HfNb2VC4 [R3m], (11-20) facet, 6.3 Å film / DFT (r2SCAN) / N(E) within ~0.2 eV of EF 0.416 states/eV per atom
HfZrGe2O8 [I-4], N_O defect (site 1 of 2), 1 in 16 / DFT (PBE) (remark: doubtful: it includes the strain energy of another functional's geometry) / substitution energy E_sub 4.51 eV